First-principles data

We ran HSE06 on interstitial H near the interface of SiO2 on Si(001) (2.7 Å into the amorphous SiO2 from interface 1, bonded to 1 O at charge +1, bonded to 1 Si at charge -1) (remark: one site in one model; its depth differs with its charge; this method missed its lab check) and found that its E_t − E_v (+1/-1), Si is 1.02 eV, its E_C − E_t (+1/-1, Si) is 0.11 eV, its (+1/-1) charge transition level above the a-SiO2 VBM is 4.66 eV and its depth of the (+1/-1) defect level below the conduction band edge of amorphous SiO2 is 2.81 eV.